We ran PBEsol on the (010) surface of AuGaTe3 (space group P-1) (19.2 Å film) and found that its mean distance to the closest neighbouring atom is 2.628 Å, its separation of the film's two opposite outermost atomic planes is 18.40 Å and its shortest interatomic distance is 2.576 Å.
When Zn$_{2}$Hg$_{2}$MgSe$_{5}$ (space group I-4m2) is calculated with MS-B86bl, the average electron effective mass is 0.07 m_0.
We ran r2SCAN+SOC on Ag$_{3}$Br$_{2}$Cl$_{2}$ (1 0 0) (space group P-1) (film thickness 7.8 Å) and found that its computed band gap E$_{g}$ is 0.26 eV.
When the (001) surface of VPd (space group P4/nmm) (17.8 Å film) is calculated with HISS (remark: doubtful: it includes the strain energy of another functional's geometry), the γ$_{surf}$ is 1.81 J/m².
When InAlSrGe$_{2}$O$_{8}$ (space group P3) is calculated with rev-vdW-DF2, the average electron effective mass is 0.42 m_0.
When Ga$_{2}$AuPd$_{2}$ (1 0 0) (space group P4/mbm) (film thickness 7.1 Å) is calculated with HSE03+SOC (remark: doubtful: it includes the strain energy of another functional's geometry), the γ$_{surf}$ is 1.40 J/m².
We ran PET-MAD-S 1.6 (machine-learned potential) on the Pd$_{\mathrm{Au}}$ defect in Zn$_{5}$AuSr$_{2}$ (space group P2$_{1}$/m) (substituted fraction x = 1/4) and found that its substitution energy E$_{sub}$ is 0.25 eV.
When InAg$_{3}$ (1 0 0) (space group I4/mmm) (film thickness 4.2 Å) is calculated with optB88-vdW (remark: doubtful), the density of states within about 0.2 eV of the Fermi energy is 0.306 states/eV per atom.
When the Ti$_{\mathrm{Zr}}$ defect in MnZr$_{2}$Hf$_{6}$ (space group P-62m) (substituted fraction x = 1/6) is calculated with r2SCAN, the substitution energy E$_{sub}$ is -0.14 eV.
We ran PBEsol on the (100) surface of TaRh2Al (space group I4/mmm) (6.1 Å film) and found that its density of states within about 0.2 eV of the Fermi energy is 0.882 states/eV per atom.
We ran vdW-DF-cx on the (100) surface of W2Al5 (space group P4/mbm) (4.6 Å film) and found that its electron work function is 4.18 eV.
We ran MS0 on the (100) surface of Au6AgIn3 (space group P21/m) (8.2 Å film) and found that its density of states within about 0.2 eV of the Fermi energy is 0.264 states/eV per atom.